Calculated properties

| Compound | Case | Functional | Remark | Δm*<sub>opt</sub>/m*<sub>opt</sub> due to SOC (undoped host, rigid bands, same p) [%] |
|---|---|---|---|---|
| Al-doped SiGe (F-43m, 6.25% of Si sites substituted, 1.5×10²¹ cm⁻³) | ordered alloy, periodic array of neutral dopants, at the undoped r2SCAN lattice | DFT-r2SCAN | the same calculation in HSE06 missed its lab check | 5 |